1. zinc scandium oxide (Zn2Sc2O5) [P63/mmc, #194], (11-20) biaxial strain, ε = -2.25%: MACE-MPA-0 (machine-learned potential) V/N 12.3 A^3/atom
2. SnPtTe4 [P2/m], +2.4% uniaxial strain along [010]: DFT-PBEsol V/N 27.1 A^3/atom